Calculated properties

Within TPSS, NaLiTa2S4 (P-3m1) is found to have a formation energy of -1.26 eV per atom. Within r²SCAN, AlB2-type HfB2 (P6/mmm) is found to have a formation energy of -1.07 eV per atom. Experimentally, it has a formation enthalpy of -335.98 kJ/mol, or -1.1607 eV/atom (AlB2 type, 298 K). NiVF6 (R-3) was studied in r²SCAN (remark: not the ground state; doubtful: the run may have ended in a false, metastable or unconverged electronic or spin state), where its formation energy equals -2.79 eV per atom. Sb3Se2 (R-3m) was studied in r²SCAN, where its formation energy equals -0.11 eV per atom.